compound; space group; system; theory; remark; E_surf [J m⁻²]
cooperite (platinum(II) sulfide); -; (101)-oriented surface, film thickness 12.1 Å; DFT (PBE); doubtful: it includes the strain energy of another functional's geometry; 0.80
In3NP2(11-20); P3m1, trigonal; film thickness 3.9 Å; PET-OMat-S (machine-learned potential); -; 0.39
matlockite-type BaFCl; P4/nmm; (100) surface, 10.9 Å film; PET-MAD-S 1.6 (machine-learned potential); -; 0.52
chalcopyrite MgSiAs2; I-42d; (110) surface, 8.4 Å film; PET-OMAD-S (machine-learned potential); -; 0.68